SnZnSSe (P3m1), sheet, 1 layer; HISS; calculated energy band gap: 2.6 eV
Sn3Ge5Se5Te3 (Pm), v_Ge (q = 0) center (site 1 of 5), 32-atom cell; HSE06; calculated HOMO-LUMO gap: 0.000 eV
TaNb2Mo3 (Amm2), (010) surface, 4.8 Å film; HSE06; vacuum work function: 3.7 eV
SrAgZn2In (Imm2), (100) facet, 4.3 Å film; r²SCAN+SOC; vacuum work function: 3.4 eV
AlB2-type VB2, Cl_B center, 1 in 16; PET-OMAD-S (machine-learned potential); substitution energy E_sub: 8.2 eV
BaIrCu (C2/m), (100) surface, 15.9 Å film; r2SCAN; mean nearest-neighbor separation: 2.688 Å; distance between the top and bottom atomic planes of the slab: 14.24 Å; separation of the closest pair of atoms: 2.432 Å
CaCu5-type SrPt5, Ni_Pt center (6-fold site), 1 in 30; PBEsol; average DOS within approximately ±0.4 eV of the Fermi level: 0.721 states/eV per atom
InGaSTe (R3m); r²SCAN+D3(BJ); hole effective mass mh* harmonically averaged over directions: 0.315 m_e
La2BiTe (R-3m), (11-20) surface, 4.6 Å film; r²SCAN+D4; vacuum work function: 2.9 eV
Fe13CoIr2 (P4/mmm); PBEsol; stiffness matrix element C13: 162.1 GPa; stiffness matrix element C33: 273.3 GPa; stiffness matrix element C44: 127.9 GPa; largest normal-mode wavenumber at the simulation cell's Brillouin-zone center: 326.3 cm⁻¹; max. atomic spin moment ms: 2.543 μ_B; ΔH_mix relative to Fe13Ir3 (P4/mmm) and Fe13Co3 (P4/mmm): -1.123 meV per atom
Bi2Sb4STe8 (Cm), 2D form, 2 layers; HSE06+D3 (remark: doubtful); ionization potential: 5.2 eV
TiNiSnS3 (P2_1/m), 2D form, 1 layer; HSE06 (remark: doubtful: it includes the strain energy of another functional's geometry); heat of formation: -0.8 eV/atom